DFT results

When 2D SnSiSe₂ (SnS prototype), top Si+Se, bottom Sn+Se (relaxed from a polar start) is calculated with DFT (r2SCAN) (remark: not checked against measurements; the polarization's branch is taken from another method; another form is lower than the polar one), the 2D polarisation P∥ parallel to the layer is 509 pC/m and the Z_eff per metal atom over its polar displacement is 4.2 e.

We ran HSE06 on r2SCAN+rVV10 geometries on an SnS-type monolayer of PbSnSe2 (Sn and Se above, Pb and Se below) (relaxed from a polar start) (remark: not checked against measurements) and found that its 2D polarisation P∥ parallel to the layer is 184 pC/m, its out-of-plane electrostatic potential difference Δφ, vacuum above minus below is -0.636 V and its Z_eff per metal atom over its polar displacement is 4.9 e.